{"formula": "surface step CH₂NCCH* + O* → CHCNCH* + OH* on the (10-11) face of ruthenium", "xc": "rev-vdW-DF2", "remark": "this method missed its lab check", "barrier height from the separately adsorbed reactants [eV]": 1.96}
{"formula": "the reaction MoO2Cl2* + Zn* → MoO2Cl* + ZnCl* on Mo(110)", "xc": "rev-vdW-DF2", "remark": "this method missed its lab check; only an estimate, as no saddle converged", "barrier height from the separately adsorbed reactants [eV]": 0.75}